DFT results

[r2SCAN+rVV10 shifted to the HSE06 gap] As2S5 (space group C2/c): real part of the refractive index for E ∥ b at 589 nm = 2.59, RI at 589 nm (almost normal to the bc plane) = 2.72, RI at 589 nm (3° from the c axis) = 3.66 [experiment: As2S5 (amorphous): refractive index = 2.2 (at 633 nm)]
[r2SCAN+rVV10 shifted to the HSE06 gap] C₁₅H₉NO₄S (space group P1̄): RI at 589 nm (53° from the c axis) = 1.71, n (λ = 589 nm, E at 35° to a) = 2.00, RI at 589 nm (40° from the c axis) = 2.13
[r2SCAN+rVV10 shifted to the HSE06 gap] NpSc₂Tl₂S₆ (space group C2/m): refractive index at 589 nm for light polarized along c = 2.72, refractive index along a* (λ = 589 nm) = 2.79, real part of the refractive index for E ∥ b at 589 nm = 2.81
[r2SCAN+U+rVV10 shifted to the HSE06 gap] CrPb₂SrCl₈ (space group P2/m): RI at 589 nm (40° from the c axis) = 1.86, n (λ = 589 nm, E at 38° to a) = 1.89, real part of the refractive index for E ∥ b at 589 nm = 1.90
[r2SCAN+U shifted to the HSE06 gap] UMgRbCl₆ (space group P3̄1c): real part of the refractive index at 589 nm with the electric field perpendicular to c = 1.70, refractive index at 589 nm for light polarized along c = 1.66
[r2SCAN+U shifted to the HSE06 gap] Na₂MnAsO₇C (space group P2₁/m): n (λ = 589 nm, E at 11° to a) = 1.65, real part of the refractive index for E ∥ b at 589 nm = 1.88, RI at 589 nm (11° from the c axis) = 1.94
[r2SCAN+rVV10 shifted to the HSE06 gap] Bi₄Sb₂S₉ (space group C2/c): RI at 589 nm (almost normal to the bc plane) = 3.55, RI at 589 nm (8° from the c axis) = 3.75, real part of the refractive index for E ∥ b at 589 nm = 4.01
[r2SCAN shifted to the HSE06 gap + SOC] BiCaRbCl₆ (space group P3̄1c): real part of the refractive index at 589 nm with the electric field perpendicular to c = 1.86, refractive index at 589 nm for light polarized along c = 1.83